First-principles data

When Ag<sub>3</sub>Si in C2/m, no. 12 is calculated with DFT (PBEsol), the mean first-shell distance at the Ag site is 2.815 Å.
We ran DFT (PBEsol) on CaAgO<sub>2</sub> in C2/m, no. 12 and found that its mean first-shell distance at the Ag site is 2.089 Å.